{"compound": "splitting of adsorbed H2 into 2 adsorbed hydrogen atoms on the ruthenium (0001) surface carrying 2.9 CH2CHCH2 species per square nanometer", "system": "1.02 nm² surface supercell", "method": "harmonic transition-state theory on RPBE//rev-vdW-DF2", "log10 of the backward rate constant in s⁻¹ (300 °C, per site at unit coverages)": 8.3, "log10 of the reaction probability per collision from the gas (300 °C, if the layer doesn't block it)": -1.0}